{"formula": "Si(100)-(2×1), with one Cl on each dimer atom", "case": "etch step Cl2(g) → Cl (on a further Si) + Cl (on a further Si), with the surface's Si-Si parted (the first reaction of Cl2 near the C-Si back bond of (*Si)2CCl2; once the site has reacted with 1 Cl2; C in place of the reacting Si atom), 1.18 nm² cell", "xc": "transition-state theory on HSE06-D3(BJ)//r2SCAN+rVV10", "remark": "r2SCAN+rVV10 missed its lab check on barriers; another bond may react more easily; includes the strain of a crowded layer", "log10 of the reaction rate per free site in s⁻¹ from the gas phase at 1 Torr and 25 °C": -8.4, "log10 of the reaction rate per free site in s⁻¹ from the gas phase at 1 Torr and 250 °C": -3.8, "log10 of the reaction rate per free site in s⁻¹ from the gas phase at 1 Torr and 600 °C": -1.2, "common logarithm of the rate coefficient in s⁻¹ for crossing the barrier from the adsorbed state at 25 °C": -2.7, "common logarithm of the rate coefficient in s⁻¹ for crossing the barrier from the adsorbed state at 250 °C": 3.3, "common logarithm of the rate coefficient in s⁻¹ for crossing the barrier from the adsorbed state at 600 °C": 6.5}
{"formula": "amorphous SiO₂ with a surface OH concentration of 4.1 × 10¹⁴ cm⁻²", "case": "etch step (*O)SiF3 + CF4(g) → *OCF3 + SiF4(g) (CF4 breaking the last Si-O back bond; once the site has reacted with 2 HF), scission of the 1.60 Å bond at the Si with starting bonds Si-F 1.56, 1.57, 1.57 Å and Si-O 1.60 Å, in-plane cell area 1.45 nm²", "xc": "transition-state theory on RPBE//r2SCAN+rVV10", "remark": "r2SCAN+rVV10 missed its lab check on barriers; one patch of a glass that a learned potential made; one site of one small amorphous model; the surface is metastable, as it has a lower form", "log10 of the reaction rate per free site in s⁻¹ from the gas phase at 1 Torr and 25 °C": -52.5, "log10 of the reaction rate per free site in s⁻¹ from the gas phase at 1 Torr and 250 °C": -29.2, "log10 of the reaction rate per free site in s⁻¹ from the gas phase at 1 Torr and 600 °C": -16.6}
{"formula": "Si(001)-(2×1)-H surface", "case": "reaction SnH4(g) + H* → SnH3* + H2(g) (exchange with a surface group; the two bonds swap partners) at a surface Ge atom next to Si, periodic surface cell, 2.36 nm²", "xc": "transition-state theory on RPBE//r2SCAN+rVV10", "remark": "not checked against measurements", "log10 of the reaction rate per free site in s⁻¹ from the gas at 1 Torr and 400 °C": -11.8, "log10 of the reaction rate per free site in s⁻¹ from the gas at 1 Torr and 600 °C": -8.3, "log10 of the reaction rate per free site in s⁻¹ from the gas at 1 Torr and 800 °C": -6.1, "log10 of the reaction rate per free site in s⁻¹ from the gas at 1 Torr and 1000 °C": -4.6}